We ran rVV10 on SiH<sub>3</sub>Cl [Cmc2<sub>1</sub>, #36] (P = 4 GPa) (remark: without LO-TO splitting) and found that its highest zone-center phonon frequency is 2309 cm-1. When palmierite-type Ba3Nb2O8 [R-3m] (-2.4% biaxial strain in the (0001) plane) is calculated with DFT (PBEsol) (remark: without LO-TO splitting), the highest zone-center phonon frequency is 852 cm-1. When In<sub>2</sub>CuLaSi [Imm2, #44] is calculated with HSE06 hybrid DFT (remark: without LO-TO splitting), the highest zone-center phonon frequency is 321 cm-1. When Fe<sub>5</sub>ZrO<sub>3</sub> [P31m, #157] (fixed ZrTi<sub>5</sub>O<sub>3</sub> cell) is calculated with SevenNet-0 (machine-learned potential) (remark: without LO-TO splitting), the highest zone-center phonon frequency is 629 cm-1.